crystal  system  theory  remark  thermodynamic threshold energy at 0 K [eV]
dissociative ionization of gas-phase GaHI by electron impact to give GaH⁺ + I + 2e⁻  -  r²SCAN-D4//ωB97X-D3(BJ)  not checked against measurements  10.33
reaction CHF₂CF₂(g) + e⁻ → CHF₂CF(g) + F⁻(g)  parent molecule: 1,1,2,2-tetrafluoroethyl radical  r²SCAN-D4//ωB97X-D3(BJ)  not checked against measurements  1.86
the gas-phase dissociative electron attachment e⁻ + SnMeBr2 → SnBr2⁻ + CH3  -  PBE0-D3(BJ)//ωB97X-D3(BJ)  not checked against measurements  -0.70
Br⁻ formation from gaseous TeBr₃ by electron-induced ion-pair dissociation, leaving TeBr₂⁺  -  ωB97M-V//ωB97X-D3(BJ)  not checked against measurements  6.30
the gas-phase dissociative ionization e⁻ + HNMe2 → CH2NHMe⁺ + H + 2 e⁻  parent molecule: dimethylamine  ωB97M-V//ωB97X-D3(BJ)  -  9.68
gas-phase dissociative electron attachment e⁻ + Mg(OH)(OiPr) → Mg(OiPr)⁻ + OH  -  ωB97M-V//ωB97X-D3(BJ)  not checked against measurements  3.37
gas-phase dissociative ionization e⁻ + Zn(OSiMe3) → Zn⁺ + OSiMe3 + 2 e⁻  -  CCSD(T)//ωB97X-D3(BJ)  not checked against measurements  11.60
gas-phase dissociative electron attachment e⁻ + B(CH2Ph)Cl2 → B(CH2Ph)Cl⁻ + Cl  -  r²SCAN-D4//ωB97X-D3(BJ)  not checked against measurements  4.45
gas-phase dissociative ionization e⁻ + BMeF → BMe + F⁺ + 2 e⁻  -  PBE0-D3(BJ)//ωB97X-D3(BJ)  not checked against measurements  23.58
the gas-phase dissociative electron attachment e⁻ + CF3OCF=CF2 → CF2OCFCF2 + F⁻  parent molecule: perfluoro(methyl vinyl ether)  CCSD(T)//ωB97X-D3(BJ)  not checked against measurements  2.12
gas-phase dissociative electron attachment e⁻ + Al(NEtMe)3 → Al(NEtMe)2 + NEtMe⁻  -  ωB97M-V//ωB97X-D3(BJ)  not checked against measurements  3.47
gas-phase ion-pair formation e⁻ + CuCp(NCMe) → Cu(NCMe)⁺ + Cp⁻ + e⁻  NCMe: acetonitrile  PBE0-D3(BJ)//ωB97X-D3(BJ)  not checked against measurements  7.17